Simulation summary

α′-Ag3In (Pm-3m), Rh incorporated on the Ag sublattice, site fraction 1/24 by r²SCAN (remark: doubtful: the average over energy may be far from the value at the Fermi level itself, and can even change the other way) => density of states within about 0.4 eV of the Fermi level 0.327 states/eV per atom
orthorhombic hafnium zirconium gallium antimonide Hf4Zr2GaSb2 (Amm2) by rSCAN => density of states within about 0.4 eV of the Fermi level 0.370 states/eV per atom
Pd2Te3 (R-3m), neutral Te vacancy (6-fold site), 35-atom cell by mBEEF => density of states within about 0.4 eV of the Fermi level 0.547 states/eV per atom
rhombohedral hafnium tantalum carbide HfTaC2 (R-3m), neutral Hf vacancy, 28-site supercell by r²SCAN => density of states within about 0.4 eV of the Fermi level 0.184 states/eV per atom
ScRuGa5 (P4/mmm), neutral Ga-on-Sc antisite, 28-atom cell by HISS => density of states within about 0.4 eV of the Fermi level 0.351 states/eV per atom
triclinic Ir-Rh compound Ir7Rh3 (P-1) by HSE => density of states within about 0.4 eV of the Fermi level 0.771 states/eV per atom
Sr2Mg4SnGe3 (C222), Ba substituting for Sr, 1 in 6 by HISS (remark: doubtful) => density of states within about 0.4 eV of the Fermi level 0.138 states/eV per atom
TaMoC2 (P3) by HSE => density of states within about 0.4 eV of the Fermi level 0.230 states/eV per atom
trigonal MoS3TeV (P3m1), Fe incorporated on the Mo sublattice (3-fold site), site fraction 1/6 by r²SCAN+rVV10 => density of states within about 0.4 eV of the Fermi level 0.349 states/eV per atom, spin polarisation near the Fermi level 14.64 %, net spin moment of the cell 7.656 μB, largest spin moment on one atom 2.449 μB
rhombohedral calcium chromium fluoride CaCrF6 (R-3), Bi incorporated on the Ca sublattice, site fraction 1/4 by GGA-PBEsol => density of states within about 0.4 eV of the Fermi level 0.467 states/eV per atom, spin polarisation near the Fermi level 100 %, net spin moment of the cell 9 μB, largest spin moment on one atom 1.913 μB
orthorhombic Ti-Cu-Al compound TiCu4Al (Cmmm) by r²SCAN => density of states within about 0.4 eV of the Fermi level 0.296 states/eV per atom
Na2NiH4 (I4/mmm) by HSE => density of states within about 0.4 eV of the Fermi level 0.124 states/eV per atom
Ba2GaAl (R3m), neutral Ga-on-Al antisite, 28-atom cell by HSE => density of states within about 0.4 eV of the Fermi level 0.614 states/eV per atom
delafossite CoO2Pt by r²SCAN => density of states within about 0.4 eV of the Fermi level 0.159 states/eV per atom
trigonal CN4NbW4 (P3m1), P incorporated on the N sublattice (site 3 of 4), P doping level: 25% by HISS => density of states within about 0.4 eV of the Fermi level 0.355 states/eV per atom
tetragonal BGe2Ru2Sr (P4/mmm), neutral C interstitial, 24-site supercell by HSE => density of states within about 0.4 eV of the Fermi level 0.170 states/eV per atom
orthorhombic molybdenum carbide Mo2C (Pbcn) by optPBE-vdW => density of states within about 0.4 eV of the Fermi level 0.601 states/eV per atom
monoclinic As2BiLa4Se (P2/m) by optB88-vdW => density of states within about 0.4 eV of the Fermi level 0.300 states/eV per atom
trigonal iron telluride Fe2Te (P-3m1), Ru incorporated on the Fe sublattice (10-fold site), site fraction 1/16 by BEEF-vdW => density of states within about 0.4 eV of the Fermi level 0.891 states/eV per atom, spin polarisation near the Fermi level -26.24 %, net spin moment of the cell 31.84 μB, largest spin moment on one atom 2.450 μB
tetragonal calcium nickel silicide CaNiSi3 (I4mm), neutral Si vacancy (4-fold site), 25-site supercell by DFT-LDA => density of states within about 0.4 eV of the Fermi level 0.334 states/eV per atom
Ir5Co9 (P3m1) by r²SCAN => density of states within about 0.4 eV of the Fermi level 0.879 states/eV per atom, spin polarisation near the Fermi level -32.18 %, largest spin moment on one atom 2.059 μB
tetragonal Nb-Au-Al compound NbAuAl2 (P4/mmm), neutral Al-on-Nb antisite defect, 32-site supercell by optB88-vdW => density of states within about 0.4 eV of the Fermi level 0.424 states/eV per atom
cubic Ti-V-Ru compound TiV2Ru (F-43m), neutral Ti vacancy, 32-site supercell by HSEsol => density of states within about 0.4 eV of the Fermi level 0.897 states/eV per atom
cubic lithium tungsten fluoride LiWF6 (Fm-3m) by rev-vdW-DF2 (remark: doubtful: the average over energy may be far from the value at the Fermi level itself, and can even change the other way) => density of states within about 0.4 eV of the Fermi level 0.973 states/eV per atom